First-principles data

Crystal & Symmetry & System & Functional & Remark & Formation energy from the elements [eV per atom] & measured \\
\hline
spinel MgGa2O4 & Fd-3m & - & MACE-MPA-0+D3(BJ) (machine-learned potential) & - & -2.37 & - \\
MoNbCN & R3m, no. 160 & - & PBE & - & -0.46 & - \\
InSc$_2$C & P6$_3$/mmc, no. 194 & - & PBEsol & - & -0.60 & - \\
Ba2ZrHfO6 & Fm-3m & - & PBEsol & - & -3.41 & - \\
BiTi$_6$Sb & P$\bar{6}$m2, no. 187 & - & PBE & - & -0.22 & - \\
AlV$_4$Te$_8$ & F$\bar{4}$3m, no. 216 & - & PBE & - & -0.37 & - \\
CdMgTe$_2$ & I$\bar{4}$2d, no. 122 & - & PET-OMAD-S+D3(BJ) (machine-learned potential) & - & -0.51 & - \\
alpha-quartz SiO$_2$ & - & - & rSCAN & doubtful: it includes the strain energy of another functional's geometry & -3.07 & formation enthalpy = -914.4 kJ/mol (quartz, 298 K) \\
Ga$_3$In$_3$As$_5$Sb & Cm, no. 8 & - & PET-MAD-S 1.6 (machine-learned potential) & - & -0.35 & - \\
Rb$_4$PBr & P$\bar{6}$m2, no. 187 & - & r2SCAN & doubtful: it includes the strain energy of another functional's geometry & -0.82 & - \\
Mn$_2$ScSr$_5$O$_{10}$ & I4/mmm, no. 139 & - & PBE+U & - & -2.85 & - \\
Ti$_4$Si$_3$Ge & Fmmm, no. 69 & - & PET-MAD-S 1.6 (machine-learned potential) & - & -0.52 & - \\
CuAu-type IrNb & - & - & PBE & - & -0.54 & - \\
MoC & P6$_3$mc, no. 186 & - & LDA & - & 0.15 & MoC (simple hexagonal, P-6m2): formation enthalpy = -8.4 kJ/mol (298 K) \\
Zn$_2$HgPAs & P4mm, no. 99 & - & PBE & doubtful: it includes the strain energy of another functional's geometry & 0.11 & - \\
Cu$_3$PdAs$_2$ & P$\bar{4}$m2, no. 115 & - & LDA & - & -0.06 & - \\
AlGaN$_2$ & Pmn2$_1$, no. 31 & - & r2SCAN & - & -1.11 & - \\
SnS$_2$ & - & sheet & MACE-MPA-0+D3(BJ) (machine-learned potential) & - & -0.46 & - \\
NbAlPbLaO$_6$ & P4$_2$/mmc, no. 131 & - & PBE & - & -2.52 & - \\
GeScSbS4 & I-4m2 & - & LDA & - & -0.87 & - \\
Bi$_3$Ca & Pm$\bar{3}$m, no. 221 & - & PW91 & - & -0.42 & - \\
NbBiLi$_2$O$_6$ & R$\bar{3}$, no. 148 & - & r2SCAN & doubtful: it includes the strain energy of another functional's geometry & -2.01 & - \\
Ti3WSi4 & Pm & - & r2SCAN+rVV10 & doubtful: it includes the strain energy of another functional's geometry & -0.60 & - \\
In3Ga2N5 & C2/m & - & PBE & doubtful: it includes the strain energy of another functional's geometry & 0.25 & - \\
MnMgF$_4$ & Cmmm, no. 65 & - & PBE & - & -2.95 & - \\
TiTaS4 & P-3m1 & - & MACE-MPA-0 (machine-learned potential) & doubtful: it includes the strain energy of another functional's geometry & -1.15 & - \\
Na5CoF8 & R-3m & - & PBE+U & - & -2.76 & - \\
CsAg4Se3 & P4/mmm & - & LDA & - & -0.30 & - \\
SnGeS$_2$ & P4/mmm, no. 123 & - & PET-OMAD-S (machine-learned potential) & - & -0.34 & - \\
SiBiI & P3m1 & - & MACE-MPA-0 (machine-learned potential) & doubtful: it includes the strain energy of another functional's geometry & 0.15 & - \\
NbVRb$_2$O$_6$ & Fm$\bar{3}$m, no. 225 & - & r2SCAN & - & -2.46 & - \\
CaGa2S4 & Cccm & - & PET-OMat-S (machine-learned potential) & - & -1.11 & - \\